Simulation summary

compound, symmetry, system, theory, remark, result
Zr2TiN (zirconium titanium nitride), Immm, "(0 1 0) facet, 6.1 Å thick film", hybrid DFT (HSE06), -, calculated bandgap 0.00 eV
Cd5STeSe3, Pm, -, DFT (r2SCAN), -, E_f -0.70 eV atom⁻¹
ScV2B6 (scandium vanadium boride), P6/mmm, "(10-10) facet, 13.6 Å thick film", DFT (PBEsol), -, surface energy 4.27 J m⁻²
PdNb2S2Se4, C2/m, "sheet, 1 layer", DFT (r2SCAN), -, N(E) within ~0.2 eV of E_F 0.158 states/eV per atom
LiCaCoH6 (lithium calcium cobalt hydride), F-43m, "(1 1 0) facet, 9.4 Å thick film", vdW-DF-C09, -, surface energy 0.84 J m⁻²
Co-Cu compound Co2Cu5, Immm, -, HISS, -, calculated bandgap 0.00 eV
Nb-Mn-Ru-Ir compound NbMnRuIr, F-43m, "(1 1 0) facet, 6.5 Å thick film", DFT (PBEsol), -, N(E) within ~0.2 eV of E_F 0.786 states/eV per atom; spin polarization ratio near the Fermi energy 26.09 %; maximum site-projected spin moment 3.812 μ_B
HfCoSi2 (hafnium cobalt silicide), Cmcm, "(0 0 1) facet, 3.9 Å thick film", hybrid DFT (HSE06), -, work function φ 4.66 eV
dibarium silicide (Ba2Si), Pnma, "(0 0 1) facet, 10.0 Å thick film", DFT (PBEsol), -, E_vac − E_CBM 1.95 eV
Ni-Al compound Ni8Al, I4/mmm, "neutral N_i, 27-atom supercell", DFT (PBEsol), -, N(E) within ~0.4 eV of E_F 1.365 states/eV per atom; spin polarization ratio near the Fermi energy -28.15 %; net magnetic moment of the simulation cell (spin only) 6.553 μ_B; maximum site-projected spin moment 0.364 μ_B
YbAu2, I4/mmm, -, DFT (r2SCAN), doubtful, N(E) within ~0.2 eV of E_F 4.045 states/eV per atom; mean carrier speed at the Fermi energy 0.663 10⁵ m/s
HfAs (hafnium arsenide), Cmcm, "(1 1 0) facet, 10.0 Å thick film", DFT (PBEsol), -, N(E) within ~0.2 eV of E_F 0.522 states/eV per atom
CoNi4Cu3, P2/m, -, HSE12, -, N(E) within ~0.4 eV of E_F 0.223 states/eV per atom; spin polarization ratio near the Fermi energy -16.18 %; maximum site-projected spin moment 2.179 μ_B
Cr-Co compound Cr2Co, I4/mmm, "(1 0 1) facet, 9.4 Å thick film", hybrid DFT (HSE06), -, N(E) within ~0.2 eV of E_F 0.576 states/eV per atom
InAl5N4P2, Cm, "Fe_Al (site 3 of 5), substitution level 1/15", DFT (r2SCAN), doubtful: it includes the strain energy of another functional's geometry, ΔE_sub 1.91 eV
Y-Au-Al compound Y3Au2Al, P4/mmm, -, DFT (r2SCAN), -, cell length a 3.579 Å; lattice parameter c 10.89 Å
Pt-Au-Cu compound PtAu5Cu6, Immm, "(0 0 1) facet, 11.8 Å thick film", EAM (force field), -, surface energy 1.29 J m⁻²
Cr-Ni compound Cr4Ni, Fmmm, -, HSE12, -, calculated bandgap 0.00 eV
Y2ZrInC, P4/mmm, "Cd substituting for In, 1 in 6", DFT (r2SCAN), -, cell length a 4.881 Å; lattice parameter c 4.626 Å; ⟨d⟩ from the doped site to its 12 NNs 3.386 Å; volume change per atom 0.103 %
Fe-Pt-Ni compound FePt4Ni3, I4/mmm, "neutral Pt_Fe, 32-atom supercell", r2SCAN+rVV10, -, N(E) within ~0.4 eV of E_F 0.900 states/eV per atom; spin polarization ratio near the Fermi energy -55.64 %; net magnetic moment of the simulation cell (spin only) 27.26 μ_B; maximum site-projected spin moment 3.459 μ_B
Sr-Pd-In compound Sr5Pd2In, Fmmm, "La_Sr (3-fold site), substitution level 1/20", DFT (PBEsol), -, ΔE_sub -0.03 eV
Ta3W3B4 (tantalum tungsten boride), C2, "neutral Va_B (site 2 of 3), 30-atom supercell", r2SCAN+rVV10, -, N(E) within ~0.4 eV of E_F 0.281 states/eV per atom
NaSr3RuO6 (sodium strontium ruthenium oxide), R-3c, "neutral Cu_i, 44-atom supercell", DFT (r2SCAN), not the ground state, net magnetic moment of the simulation cell (spin only) 11 μ_B; maximum site-projected spin moment 1.665 μ_B
Nb5Se4 (niobium selenide), I4/m, "(0 0 1) facet, 6.8 Å thick film", DFT (r2SCAN), -, surface energy 1.31 J m⁻²